First-principles data

DD-PBE0 on HSE06 geometries gives the arsenic-vacancy pair (As_Si–Vac_C) in 4H-SiC (4H polytype, charge 0, spin 1/2, on the hexagonal site of Si and the quasi-cubic site of C, about Cs symmetry, nucleus: C with 4 Si at 1.87 to 1.90 Å, 1.88 Å from the atom with the most spin, mean of 2 alike) an A_iso(¹³C) of 26.3 MHz, a b(¹³C) (where A∥ = a + 2b) of 3.48 MHz and a net spin within the atom's Voronoi cell of 0.040 electrons.